Simulation summary

r2SCAN meta-GGA gives La2PtAuAl6 in P4mm a bulk modulus B_0 of 95 GPa. r2SCAN meta-GGA predicts that CuRh₂Sr₂ in Immm has a bulk modulus B_0 of 70 GPa.